Simulation summary

Within r2SCAN+rVV10 shifted to the HSE06 gap, C12H14Cl2N2 (space group Pnnm, no. 58) is found to have a direct optical absorption onset E_onset at 1 μm⁻¹ of 2.94 eV, a computed absorption edge offset above Eg of 0.02 eV, a direct optical absorption onset E_onset at 10 μm⁻¹ of 3.05 eV, a direct optical absorption coefficient α at λ = 589 nm of 0.00 per μm and an ideal solar cell efficiency for a 0.5 μm thick absorber with direct absorption only of 4.1 %.

Within r2SCAN shifted to the HSE06 gap, lithium plutonium molybdenum oxide (Li2PuMo2O10) (space group P-1, no. 2) is found to have a direct optical absorption onset E_onset at 1 μm⁻¹ of 3.79 eV, a computed absorption edge offset above Eg of 0.35 eV, a direct optical absorption onset E_onset at 10 μm⁻¹ of 4.38 eV, a direct optical absorption coefficient α at λ = 589 nm of 0.00 per μm and an ideal solar cell efficiency for a 0.5 μm thick absorber with direct absorption only of 0.4 %.

Within r2SCAN+rVV10 shifted to the HSE06 gap, C9H11AlN2 (space group C2/m) is found to have a direct optical absorption onset E_onset at 1 μm⁻¹ of 3.95 eV, a computed absorption edge offset above Eg of 0.11 eV, a direct optical absorption onset E_onset at 10 μm⁻¹ of 4.02 eV, a direct optical absorption coefficient α at λ = 589 nm of 0.00 per μm and an ideal solar cell efficiency for a 0.5 μm thick absorber with direct absorption only of 0.0 %.

Within r2SCAN+rVV10 shifted to the HSE06 gap, C13H20O3 (space group P-1, no. 2) is found to have a direct optical absorption onset E_onset at 1 μm⁻¹ of 5.18 eV, a computed absorption edge offset above Eg of 0.07 eV, a direct optical absorption onset E_onset at 10 μm⁻¹ of 6.13 eV, a direct optical absorption coefficient α at λ = 589 nm of 0.00 per μm and an ideal solar cell efficiency for a 0.5 μm thick absorber with direct absorption only of 0.0 %.

calcium scandium niobium oxide (Ca2ScNbO6) (space group C2/m, no. 12) was studied in r2SCAN shifted to the HSE06 gap, where its direct optical absorption onset E_onset at 1 μm⁻¹ equals 5.03 eV, its computed absorption edge offset above Eg equals 0.35 eV, its direct optical absorption onset E_onset at 10 μm⁻¹ equals 5.17 eV, its direct optical absorption coefficient α at λ = 589 nm equals 0.00 per μm and its ideal solar cell efficiency for a 0.5 μm thick absorber with direct absorption only equals 0.0 %.

CaTa2O21P6 (space group C2/m, no. 12) was studied in r2SCAN shifted to the HSE06 gap, where its direct optical absorption onset E_onset at 1 μm⁻¹ equals 5.36 eV, its computed absorption edge offset above Eg equals 0.51 eV, its direct optical absorption onset E_onset at 10 μm⁻¹ equals 5.68 eV, its direct optical absorption coefficient α at λ = 589 nm equals 0.00 per μm and its ideal solar cell efficiency for a 0.5 μm thick absorber with direct absorption only equals 0.0 %.

FeLiAs2O7 (space group C2, no. 5) was studied in r2SCAN+U shifted to the HSE06 gap, where its direct optical absorption onset E_onset at 1 μm⁻¹ equals 4.32 eV, its computed absorption edge offset above Eg equals 0.02 eV, its direct optical absorption onset E_onset at 10 μm⁻¹ equals 4.44 eV, its direct optical absorption coefficient α at λ = 589 nm equals 0.00 per μm and its ideal solar cell efficiency for a 0.5 μm thick absorber with direct absorption only equals 0.0 %.

Within r2SCAN shifted to the HSE06 gap, NaH2AsO4·H2O (space group P212121, no. 19) is found to have a direct optical absorption onset E_onset at 1 μm⁻¹ of 6.51 eV, a computed absorption edge offset above Eg of 0.37 eV, a direct optical absorption onset E_onset at 10 μm⁻¹ of 7.01 eV, a direct optical absorption coefficient α at λ = 589 nm of 0.00 per μm and an ideal solar cell efficiency for a 0.5 μm thick absorber with direct absorption only of 0.0 %.

rubidium cadmium tin oxide (Rb2CdSnO4) (space group I-4, no. 82) was studied in r2SCAN shifted to the HSE06 gap, where its direct optical absorption onset E_onset at 1 μm⁻¹ equals 3.22 eV, its computed absorption edge offset above Eg equals 0.04 eV, its direct optical absorption onset E_onset at 10 μm⁻¹ equals 3.97 eV, its direct optical absorption coefficient α at λ = 589 nm equals 0.00 per μm and its ideal solar cell efficiency for a 0.5 μm thick absorber with direct absorption only equals 2.6 %.

Within r2SCAN shifted to the HSE06 gap, BaOHF (space group Pmn21, no. 31) is found to have a direct optical absorption onset E_onset at 1 μm⁻¹ of 6.34 eV, a computed absorption edge offset above Eg of 0.23 eV, a direct optical absorption onset E_onset at 10 μm⁻¹ of 7.46 eV, a direct optical absorption coefficient α at λ = 589 nm of 0.00 per μm and an ideal solar cell efficiency for a 0.5 μm thick absorber with direct absorption only of 0.0 %.

CsRa2Cr2F11 (space group I4/mmm) was studied in r2SCAN+U shifted to the HSE06 gap, where its direct optical absorption onset E_onset at 1 μm⁻¹ equals 6.88 eV, its computed absorption edge offset above Eg equals 1.02 eV, its direct optical absorption onset E_onset at 10 μm⁻¹ equals 6.91 eV, its direct optical absorption coefficient α at λ = 589 nm equals 0.00 per μm and its ideal solar cell efficiency for a 0.5 μm thick absorber with direct absorption only equals 0.0 %.

YHCl2 (space group P63/mmc) was studied in r2SCAN+rVV10 shifted to the HSE06 gap, where its direct optical absorption onset E_onset at 1 μm⁻¹ equals 5.37 eV, its computed absorption edge offset above Eg equals 0.00 eV, its direct optical absorption onset E_onset at 10 μm⁻¹ equals 5.48 eV, its direct optical absorption coefficient α at λ = 589 nm equals 0.00 per μm and its ideal solar cell efficiency for a 0.5 μm thick absorber with direct absorption only equals 0.0 %.

SrCa3C4O12 (space group R32, no. 155) was studied in r2SCAN shifted to the HSE06 gap, where its direct optical absorption onset E_onset at 1 μm⁻¹ equals 7.24 eV, its computed absorption edge offset above Eg equals 0.39 eV, its direct optical absorption onset E_onset at 10 μm⁻¹ equals 7.47 eV, its direct optical absorption coefficient α at λ = 589 nm equals 0.00 per μm and its ideal solar cell efficiency for a 0.5 μm thick absorber with direct absorption only equals 0.0 %.

sodium lanthanum yttrium oxide (Na2LaYO4) (space group P2/m, no. 10) was studied in r2SCAN shifted to the HSE06 gap, where its direct optical absorption onset E_onset at 1 μm⁻¹ equals 5.79 eV, its computed absorption edge offset above Eg equals 0.44 eV, its direct optical absorption onset E_onset at 10 μm⁻¹ equals 6.13 eV, its direct optical absorption coefficient α at λ = 589 nm equals 0.00 per μm and its ideal solar cell efficiency for a 0.5 μm thick absorber with direct absorption only equals 0.0 %.

GaLa2SbO7 (space group Imma, no. 74) was studied in r2SCAN shifted to the HSE06 gap, where its direct optical absorption onset E_onset at 1 μm⁻¹ equals 4.21 eV, its computed absorption edge offset above Eg equals 0.27 eV, its direct optical absorption onset E_onset at 10 μm⁻¹ equals 5.23 eV, its direct optical absorption coefficient α at λ = 589 nm equals 0.00 per μm and its ideal solar cell efficiency for a 0.5 μm thick absorber with direct absorption only equals 0.0 %.

BaInVF6 (space group P3m1) was studied in r2SCAN+U shifted to the HSE06 gap, where its direct optical absorption onset E_onset at 1 μm⁻¹ equals 3.41 eV, its computed absorption edge offset above Eg equals 0.26 eV, its direct optical absorption onset E_onset at 10 μm⁻¹ equals 5.86 eV, its direct optical absorption coefficient α at λ = 589 nm equals 0.00 per μm and its ideal solar cell efficiency for a 0.5 μm thick absorber with direct absorption only equals 0.5 %.

Within r2SCAN shifted to the HSE06 gap + spin-orbit coupling, YbBPO5 (space group P3221, no. 154) is found to have a direct optical absorption onset E_onset at 1 μm⁻¹ of 4.29 eV, a computed absorption edge offset above Eg of 1.48 eV, a direct optical absorption onset E_onset at 10 μm⁻¹ of 4.72 eV, a direct optical absorption coefficient α at λ = 589 nm of 0.00 per μm and an ideal solar cell efficiency for a 0.5 μm thick absorber with direct absorption only of 3.2 %.

zinc beryllium selenide (ZnBeSe2) (space group Pmc21, no. 26) was studied in r2SCAN shifted to the HSE06 gap, where its direct optical absorption onset E_onset at 1 μm⁻¹ equals 3.63 eV, its computed absorption edge offset above Eg equals 0.16 eV, its direct optical absorption onset E_onset at 10 μm⁻¹ equals 4.45 eV, its direct optical absorption coefficient α at λ = 589 nm equals 0.00 per μm and its ideal solar cell efficiency for a 0.5 μm thick absorber with direct absorption only equals 0.9 %.

Within r2SCAN+rVV10 shifted to the HSE06 gap, RbCsSiTeS2 (space group C2/m, no. 12) is found to have a direct optical absorption onset E_onset at 1 μm⁻¹ of 3.36 eV, a computed absorption edge offset above Eg of 0.44 eV, a direct optical absorption onset E_onset at 10 μm⁻¹ of 4.09 eV, a direct optical absorption coefficient α at λ = 589 nm of 0.00 per μm and an ideal solar cell efficiency for a 0.5 μm thick absorber with direct absorption only of 1.8 %.

Within r2SCAN+U shifted to the HSE06 gap, Ni3Na4Sb2O10 (space group C2/m, no. 12) is found to have a direct optical absorption onset E_onset at 1 μm⁻¹ of 4.66 eV, a computed absorption edge offset above Eg of 0.90 eV, a direct optical absorption onset E_onset at 10 μm⁻¹ of 5.29 eV, a direct optical absorption coefficient α at λ = 589 nm of 0.00 per μm and an ideal solar cell efficiency for a 0.5 μm thick absorber with direct absorption only of 0.0 %.

SrTiAs2O8 (space group C2/m, no. 12) was studied in r2SCAN shifted to the HSE06 gap, where its direct optical absorption onset E_onset at 1 μm⁻¹ equals 4.69 eV, its computed absorption edge offset above Eg equals 0.53 eV, its direct optical absorption onset E_onset at 10 μm⁻¹ equals 5.04 eV, its direct optical absorption coefficient α at λ = 589 nm equals 0.00 per μm and its ideal solar cell efficiency for a 0.5 μm thick absorber with direct absorption only equals 0.0 %.

ahlfeldite (NiSeO3·2H2O) was studied in r2SCAN+U shifted to the HSE06 gap, where its direct optical absorption onset E_onset at 1 μm⁻¹ equals 5.54 eV, its computed absorption edge offset above Eg equals 0.04 eV, its direct optical absorption onset E_onset at 10 μm⁻¹ equals 5.85 eV, its direct optical absorption coefficient α at λ = 589 nm equals 0.00 per μm and its ideal solar cell efficiency for a 0.5 μm thick absorber with direct absorption only equals 0.0 %.

BiF3 (space group Imm2) was studied in r2SCAN+rVV10 shifted to the HSE06 gap, where its direct optical absorption onset E_onset at 1 μm⁻¹ equals 7.05 eV, its computed absorption edge offset above Eg equals 0.47 eV, its direct optical absorption onset E_onset at 10 μm⁻¹ equals 7.10 eV, its direct optical absorption coefficient α at λ = 589 nm equals 0.00 per μm and its ideal solar cell efficiency for a 0.5 μm thick absorber with direct absorption only equals 0.0 %.

PbCu2(TeO3)2Cl2 (space group P21) was studied in r2SCAN shifted to the HSE06 gap, where its direct optical absorption onset E_onset at 1 μm⁻¹ equals 3.42 eV, its computed absorption edge offset above Eg equals 0.09 eV, its direct optical absorption onset E_onset at 10 μm⁻¹ equals 3.47 eV, its direct optical absorption coefficient α at λ = 589 nm equals 0.00 per μm and its ideal solar cell efficiency for a 0.5 μm thick absorber with direct absorption only equals 1.6 %.